Computed values

NaY(PO4)F (space group C2/m), N on O's site, site 8j at 0.19 0.32 0.65, in the growth that favours it most by r²SCAN with HSE06 band edges → charge-state +2 formation energy (EF at the VB maximum) -0.27 eV